Simulation summary

| Crystal | Method | log10 of the gate leakage current density [A/cm²] |
|---|---|---|
| TiC/HfO$_{2}$/SiO$_{2}$ (t_HfO$_{2}$ = 2.5 nm, t_SiO$_{2}$ = 0.7 nm, O plane with 3 N, contact plane with 4 Al) | Tsu-Esaki tunnelling with the PBEsol/HSE06 barrier and PBEsol band mass | -5.66 |
| HfN/HfO$_{2}$ (2.2 nm)/SiO$_{2}$ (0.5 nm) with 2 C and 1 N in the oxygen plane and 3 C and 1 vacant site(s) in the second plane | Tsu-Esaki tunnelling with the PBEsol/HSE06 barrier and PBEsol band mass | -2.64 |